1. Y4O (C2/c): DFT-PBEsol density of states within about 0.4 eV of the Fermi level 1.182 states/eV per atom
2. VWB4 (Pmmm), 1 + 1 superlattice: DFT-r2SCAN density of states within about 0.4 eV of the Fermi level 0.439 states/eV per atom
3. Ti$_{4}$Ga$_{2}$GeC (P$\bar{6}$m2), (2+2) SL: DFT-PBEsol density of states within about 0.4 eV of the Fermi level 0.660 states/eV per atom
4. TiTaV$_{2}$Ge$_{2}$ (P4mm): DFT-HSE06 density of states within about 0.4 eV of the Fermi level 0.313 states/eV per atom
5. Sr$_{2}$AgPdAu$_{8}$ (P$\bar{6}$m2), (1+1) SL: rSCAN (remark: doubtful) density of states within about 0.4 eV of the Fermi level 0.301 states/eV per atom
6. MoWCo8Pt2 (Pmn21), 2 + 2 superlattice: DFT-PBEsol density of states within about 0.4 eV of the Fermi level 1.456 states/eV per atom, spin polarisation near the Fermi level -44.01 %, largest spin moment on one atom 0.805 μB
7. Hf$_{3}$Si (Pm$\bar{3}$n): DFT-HSE06 density of states within about 0.4 eV of the Fermi level 0.822 states/eV per atom
8. Heusler FeCo$_{2}$Ge: BLYP density of states within about 0.4 eV of the Fermi level 1.196 states/eV per atom, spin polarisation near the Fermi level -67.45 %, largest spin moment on one atom 2.738 μB
9. Zr$_{4}$S$_{5}$Se$_{2}$Te (P3m1): r2SCAN+D3(BJ) density of states within about 0.4 eV of the Fermi level 0.239 states/eV per atom
10. AgAuAl$_{2}$ (Pm), (1+1) SL: DFT-HSE06 density of states within about 0.4 eV of the Fermi level 0.191 states/eV per atom
11. MoWFe2Pt4 (P4/mmm), 1 + 1 superlattice: LDA (VWN) density of states within about 0.4 eV of the Fermi level 0.759 states/eV per atom, spin polarisation near the Fermi level -27.60 %, largest spin moment on one atom 2.842 μB
12. MnFeNi$_{4}$GaSi (P4/mmm), (1+1) SL: mBEEF density of states within about 0.4 eV of the Fermi level 0.543 states/eV per atom, spin polarisation near the Fermi level -37.35 %, largest spin moment on one atom 3.712 μB
13. purple plague (AuAl$_{2}$) (Fm$\bar{3}$m): HSEsol density of states within about 0.4 eV of the Fermi level 0.260 states/eV per atom
14. Ti$_{2}$W$_{2}$Co$_{2}$CuAg (Pm), (2+2) SL: DFT-PBEsol density of states within about 0.4 eV of the Fermi level 0.826 states/eV per atom
15. Y$_{3}$CdN (P4/mmm): r2SCAN-L density of states within about 0.4 eV of the Fermi level 0.981 states/eV per atom
16. Mg$_{2}$Ag$_{3}$In (P$\bar{3}$m1): DFT (LDA) density of states within about 0.4 eV of the Fermi level 0.231 states/eV per atom
17. ordered Hf$_{0.5}$Ti$_{0.5}$Te$_{2}$ (C2/m): HSE06+D3(BJ) density of states within about 0.4 eV of the Fermi level 0.240 states/eV per atom
18. Ni$_{6}$CuAu (P2/m), (1+1) SL: DFT-PBEsol density of states within about 0.4 eV of the Fermi level 1.439 states/eV per atom, spin polarisation near the Fermi level -54.31 %, largest spin moment on one atom 0.545 μB
19. CV2 (P-3m1): DFT-PBEsol (remark: doubtful: the average over energy may be far from the value at the Fermi level itself, and can even change the other way) density of states within about 0.4 eV of the Fermi level 0.646 states/eV per atom
20. Cd$_{4}$CoCu$_{3}$ (P4/mmm): DFT-r2SCAN density of states within about 0.4 eV of the Fermi level 0.309 states/eV per atom, spin polarisation near the Fermi level -18.22 %, largest spin moment on one atom 1.827 μB
21. AlAg (P$\bar{3}$m1), (2+2) SL: DFT (LDA) density of states within about 0.4 eV of the Fermi level 0.282 states/eV per atom, shear modulus (Hill average) 26.97 GPa, Young's modulus (Hill average) 74.67 GPa, Poisson's ratio (Hill average) 0.384, longitudinal speed of sound in a polycrystal 4.517 km/s, transverse speed of sound in a polycrystal 1.958 km/s
22. Fe$_{3}$Ru (P6$_{3}$/mmc): TM density of states within about 0.4 eV of the Fermi level 1.161 states/eV per atom
23. HfSn$_{2}$ (Cmcm): LAK density of states within about 0.4 eV of the Fermi level 0.338 states/eV per atom
24. Ti$_{3}$Ag (Pm$\bar{3}$n): DFT-r2SCAN density of states within about 0.4 eV of the Fermi level 1.168 states/eV per atom